Q: What does rSCAN give for CuPt-ordered GaP₀.₅As₀.₅ [R3m]?
A: The volume is 21.7 Å³ per atom.

Task: estimate the PET-MAD-S 1.6 (machine-learned potential) result for trigonal Ta₄CN [P312] (biaxially strained by +0.8% in the (112̄0) plane).
Answer: energy relative to the unstrained cell 2.130 meV/atom and mean in-plane stress, positive in tension 3.238 GPa

Q: What does MACE-MPA-0+D3(BJ) (machine-learned potential) give for orthorhombic KLaRu₂O₆ [Amm2] (remark: without LO-TO splitting)?
A: The top optical phonon is 606 cm⁻¹.

Q: What does LDA give for rhombohedral LuAl₂GaO₆ [R3] (remark: doubtful: it includes the strain energy of another functional's geometry)?
A: The energy of formation is -3.15 eV per atom.

Q: What does PBEsol give for a sheet of NbReS4 (+1.6% biaxial strain in its plane)?
A: The electron affinity is 4.82 eV.

Task: estimate the PBEsol result for trigonal ordered HgS₀.₅Se₀.₅ [P3m1].
Answer: elastic constant C44 12.29 GPa, Poisson's ratio (Hill average) 0.377, longitudinal speed of sound in a polycrystal 3.084 km/s, transverse speed of sound in a polycrystal 1.369 km/s and elastic Debye temperature 152.8 K

Task: estimate the PBE0 result for tetragonal MgSc₂ZrO₆ [P4/mmm].
Answer: computed band gap 1.09 eV

Q: What does LDA give for rhombohedral TaWC₂ [R3̄m] (+3.6% uniaxial strain parallel to [0001])?
A: The density of states within about 0.2 eV of the Fermi level is 0.392 states/eV per atom and the mean Fermi velocity is 7.432 10⁵ m/s.

Task: estimate the PBE+D3(BJ) result for nevskite (bismuth monoselenide) [P3̄m1] (biaxially strained by -1.6% in the (0001) plane).
Answer: energy relative to the unstrained cell 3.817 meV/atom and mean in-plane stress, positive in tension -1.223 GPa

Q: What does PBEsol give for trigonal ordered Ga₀.₅Al₀.₅N [P3m1] (P3m1 ordering, 12% unlike pairs)?
A: The energy relative to the P3m1 order with 25% unlike pairs is -0.910 meV/atom.

Task: estimate the PBEsol result for monoclinic PtPdGeSi [Pm].
Answer: volume 15.4 Å³ per atom

Task: estimate the PBE+D3(BJ) result for VPtTe4 [P2/m] (+4.5% shear strain between [100] and [010]).
Answer: net moment 0.27 μB per atom